First-principles data

formula & case & functional & remark & D_0 [eV] \\
\hline
F atom loss from gaseous WF$_{3}$Cl$_{2}$ to form WF$_{2}$Cl$_{2}$ & - & CCSD(T)//ωB97X-D3(BJ) & not checked against measurements & 4.80 \\
the gas-phase dissociation AsH2(SiMe3) → AsH2 + SiMe3 & - & B2GP-PLYP-D3(BJ)//ωB97X-D3(BJ) & not checked against measurements & 2.94 \\
gas-phase dissociation AlCl2(Me-amd) → AlCl2 + Me-amd & Me-amd: N,N'-dimethylacetamidinato & r²SCAN-D4//ωB97X-D3(BJ) & not checked against measurements & 5.05 \\
the gas-phase dissociation NbO(NH2)3 → NbO(NH2)2 + NH2 & - & r²SCAN-D4//ωB97X-D3(BJ) & not checked against measurements; a structure keeps a stray imaginary mode & 3.89 \\
gas-phase dissociation NEtMe2 → CH3N(CH2)CH2CH3 + H & parent molecule: ethyldimethylamine & PBE0-D3(BJ)//ωB97X-D3(BJ) & not checked against measurements & 3.73 \\
the gas-phase dissociation TiCl2I → TiClI + Cl & - & r²SCAN-D4//ωB97X-D3(BJ) & not checked against measurements & 4.64 \\
gas-phase dissociation AsH2(tBu) → AsH2 + tBu & - & ωB97M-V//ωB97X-D3(BJ) & not checked against measurements & 2.38 \\
gas-phase dissociation IrCp(CO)(PMe3) → IrCp(CO) + PMe3 & - & r²SCAN-D4//ωB97X-D3(BJ) & not checked against measurements; a ground state's spin is unsure & 3.11 \\
the gas-phase dissociation ScCl2(NCO) → ScCl2 + NCO & - & r²SCAN-D4//ωB97X-D3(BJ) & not checked against measurements & 5.23 \\
the gas-phase dissociation WH5 → WH4 + H & - & B2GP-PLYP-D3(BJ)//ωB97X-D3(BJ) & not checked against measurements & 2.29 \\
gas-phase dissociation Ta(NMe2) → Ta + NMe2 & - & CCSD(T)//ωB97X-D3(BJ) & not checked against measurements; an atom's spin-orbit lowering may be too small & 3.56 \\
H atom loss from gaseous IrH(PF$_{3}$)$_{2}$ to form Ir(PF$_{3}$)$_{2}$ & - & r²SCAN-D4//ωB97X-D3(BJ) & not checked against measurements & 3.18 \\